crystal; symmetry; method; remark; enthalpy of formation [eV per atom]; experiment
FeCoPtMn; Pmmm; BLYP; "not the ground state; doubtful: it includes the strain energy of another functional's geometry"; 0.04; -
In₃P₂As; Imm2; PBE; -; -0.25; -
AlGaAs2; P4/mmm; r2SCAN; -; -0.15; -
MoReS₃Se; P3m1; PBE+D3(BJ); -; -0.64; -
ordered Ge₀.₁Si₀.₉; I-4m2; LDA; -; 0.00; -
ordered ZnS₀.₅Se₀.₅; R3m; PBEsol+D3(BJ); -; -0.73; -
Sr₂NCl; R-3m; PET-OMAD-S (machine-learned potential); -; -1.53; -
Ti₇IrSi₈; Pm; PBE; doubtful: it includes the strain energy of another functional's geometry; -0.70; -
HfWC; P3m1; vdW-DF2; -; -0.43; -
AgInSe₂; P3m1; RPBE; -; -0.35; AgInSe2 (I-42d): formation enthalpy = -241.8 kJ/mol
WSn2; P6222; PBE; -; 0.52; -
MnFe3; P2/m; WC; doubtful: it includes the strain energy of another functional's geometry; 0.07; -